DFT results

amorphous SiO2 with 4.1 OH per nm², band of the rock of CH3 bonded to C (the 2nd highest in wavenumber of 3 such; 3 modes per cell) at the reacting site before the step O-H* + O-Hf(NEtMe)3* → (O)2Hf(NEtMe)2* + HNEtMe (earlier: Hf(NEtMe)4 binds at O-H and loses NEtMe as HNEtMe), 1.5 nm² cell by DFT-PBEsol (remark: not checked against measurements; one small patch, and a learned potential made the glass; rough, from few k-points) => IIR per cell (in-plane, x + y) 63 km/mol
clean p(2×2)-reconstructed Si(100) surface with asymmetric dimers, band of the Si-Cl stretch of Cl bonded to Si (mixed with the motion of the slab's own bonds; one mode per cell) at the reacting site after the step SiMe3Cl → SiMe3* + Cl*, slab model with a cell area of 1.2 nm² by r2SCAN+rVV10 (remark: not checked against measurements; this method's intensities are noisy on Si and Ge, and weak ones by twofold or more; the product may have lower forms) => absolute IR intensity A per cell (E-field perpendicular to the surface) 14 km/mol
β-Si3N4(0001) (NH2: 6.0 nm⁻², NH: 6.0 nm⁻²), band of the Si-N stretch of NH2 bonded to Hf and Si (mixed with the motion of the slab's own bonds; one mode per cell) at the reacting site after the step N-H* + Hf(NMe2)4 → N-Hf(NMe2)3* + HNMe2, slab model with a cell area of 1.5 nm² by DFT-PBEsol (remark: not checked against measurements; the product may have lower forms) => absolute IR intensity A per cell (E-field perpendicular to the surface) 70 km/mol